Calculations on Si(110) contacted by PtSi, with interfacial Er with r2SCAN with HSE06 band edges (remark: this method failed its lab check; 4f levels left out) yield an electron barrier of 0.56 eV and a hole barrier of 0.56 eV.
With r2SCAN with HSE06 band edges, we obtain for 6H-SiC(000-1) contacted by ZrIr<sub>3</sub> (remark: this method failed its lab check) an electron barrier of 0.98 eV and a hole barrier of 1.93 eV.